MnSr₂BaBr₈ (#10)
functional: r²SCAN+U+rVV10 shifted to the HSE06 gap
static refractive index n(0): 1.77
high-frequency dielectric constant: 3.15
real part of the complex refractive index at 589 nm: 1.81
birefringence Δn at long wavelengths: 0.026
589 nm birefringence: 0.027
Abbe number Vd: 33